DFT (PBEsol) gives FeLi2O3 in Cmc2_1 (remark: doubtful: the gap is so narrow that the bands may be inverted) a me* of 4.22 m₀.

DFT (PBE) predicts that FeMo6V6 in R-3m has an average volume per atom of 14.4 Å³ per atom.

DFT (PBE) predicts that HgNi2Pr in Pnma has an average volume per atom of 19.6 Å³ per atom.

DFT (PBE) predicts that pyrochlore Ti2La2O7 has a calculated electronic band gap of 2.90 eV. In the lab, Ti2La2O7 (monoclinic perovskite, P21) shows a band gap of 3.8 eV.